the transition state of the gas-phase oxidative addition Ir(acac)(CO) + N2H4 → Ir(acac)(NH2)2(CO) (singlet path; acac: acetylacetonate) was studied in ωB97X-D3(BJ) (remark: spin-contaminated), where its absolute frequency of the imaginary mode equals 1364 1/cm, its Σq_Hirshfeld (atoms of reactant 1) equals -0.10 e and its magnitude of the net spin population on the first reactant's atoms equals 0.42. Within ωB97X-D3(BJ), the transition state of the gas-phase ligand exchange IrF6 + SiH3N(CH3)2 → Ir(N(CH3)2)F5 + SiH3F (on the doublet potential energy surface) is found to have an absolute frequency of the imaginary mode of 156 1/cm, a Σq_Hirshfeld (atoms of reactant 1) of -0.29 e and a sum of atomic spin populations over the first reactant of 1.08. Within ωB97X-D3(BJ), the TS of the protolysis MoCl5(g) + HI(g) → MoCl4I(g) + HCl(g) (on the doublet potential energy surface) is found to have an absolute frequency of the imaginary mode of 566 1/cm, a Σq_Hirshfeld (atoms of reactant 1) of -0.04 e and a sum of atomic spin populations over the first reactant of 0.98. Within ωB97X-D3(BJ), the transition state of the gas-phase oxidative addition Ir(Me-amd)(CO)2 + SiH4 → IrH(Me-amd)(SiH3)(CO)2 (singlet path; Me-amd: N,N'-dimethylacetamidinate) is found to have an absolute frequency of the imaginary mode of 179 1/cm and a Σq_Hirshfeld (atoms of reactant 1) of 0.03 e.